Computed values

- NaTlInCl6 in P-31c: r2SCAN+rVV10 magnitude of the Tl spin magnetic moment with spin-orbit coupling 0.29 μ_B
- MoFeNiIr in I-4m2: r2SCAN DOS at EF with SOC 0.56 per eV per atom